{"compound": "alpha-Al₂O₃", "space_group": "R3̄c", "system": "Tc replacing Al, charge +3, spin 1/2, about C1 symmetry, nucleus: O with 3 Al at 1.92 to 2.10 Å and 1 Tc at 1.97 Å, 1.97 Å from the atom with the most spin", "method": "HSE06", "isotropic ¹⁷O HFCC [MHz]": -4.97, "A_dip(¹⁷O) (A∥ = A_iso + 2A_dip) [MHz]": -8.56, "¹⁷O NQCC [MHz]": 3.53, "asymmetry parameter of the electric-field-gradient (EFG) tensor": 0.55, "local spin population from Voronoi analysis [electrons]": 0.048, "integrated s spin density inside the atomic PAW sphere [electrons]": 0.001}
{"compound": "alpha-quartz SiO2", "space_group": "P3221", "system": "B on Si's site next to interstitial Na, charge -1, spin 1/2, about C1 symmetry, nucleus: O with 2 Si at 1.61 to 1.71 Å, 1.71 Å from the atom with the most spin", "method": "DD-PBE0 on HSE06 geometries", "remark": "this charge is never the stable one", "isotropic ¹⁷O HFCC [MHz]": -123, "A_dip(¹⁷O) (A∥ = A_iso + 2A_dip) [MHz]": -23.3, "¹⁷O NQCC [MHz]": -3.90, "local spin population from Voronoi analysis [electrons]": 0.150}
{"compound": "baddeleyite (ZrO₂)", "system": "defect pair of Mg replacing Zr and Ti replacing Zr, charge -1, spin 1/2, about C1 symmetry, nucleus: O with 3 Zr at 2.06 to 2.22 Å, 2.62 Å from the atom with the most spin", "method": "DD-PBE0 on HSE06 geometries", "remark": "this charge is never the stable one", "isotropic ¹⁷O HFCC [MHz]": -14.7, "A_dip(¹⁷O) (A∥ = A_iso + 2A_dip) [MHz]": -12.4, "local spin population from Voronoi analysis [electrons]": 0.072}
{"compound": "monoclinic HfO₂", "system": "defect pair of Si replacing Hf and the Cu interstitial, charge +2, spin 1/2, about C1 symmetry, nucleus: O with 1 Si at 1.80 Å, 1 Cu at 1.96 Å and 2 Hf at 2.26 to 2.31 Å, 1.96 Å from the atom with the most spin", "method": "DD-PBE0 on HSE06 geometries", "isotropic ¹⁷O HFCC [MHz]": -41.6, "A_dip(¹⁷O) (A∥ = A_iso + 2A_dip) [MHz]": -15.7, "¹⁷O NQCC [MHz]": 5.12, "local spin population from Voronoi analysis [electrons]": 0.084}
{"compound": "HfZrO4", "space_group": "Pc", "system": "Ta on Hf's site next to Y on Zr's site, polar orthorhombic phase, Hf and Zr in alternate (001) planes, charge +1, spin 1/2, about C1 symmetry, nucleus: O with 2 Hf at 2.09 to 2.13 Å, 1 Zr at 2.20 Å and 1 Y at 3.02 Å, 2.7 Å from the atom with the most spin", "method": "r2SCAN on HSE06 geometries", "remark": "a lower, rearranged state exists; in a test radical the isotropic part was over 25% off the all-electron value", "isotropic ¹⁷O HFCC [MHz]": -11.7, "A_dip(¹⁷O) (A∥ = A_iso + 2A_dip) [MHz]": -11.4}
{"compound": "HfSiO₄", "space_group": "I4₁/amd", "system": "defect pair of P replacing Si and Ti replacing Hf, charge 0, spin 1/2, about C2v symmetry, nucleus: O with 1 P at 1.52 Å, 1 Hf at 2.16 Å and 1 Ti at 2.62 Å, 2.62 Å from the atom with the most spin, mean of 2 alike", "method": "PBEsol on HSE06 geometries", "isotropic ¹⁷O HFCC [MHz]": -16.7, "A_dip(¹⁷O) (A∥ = A_iso + 2A_dip) [MHz]": -1.19, "¹⁷O NQCC [MHz]": -5.50, "local spin population from Voronoi analysis [electrons]": 0.012}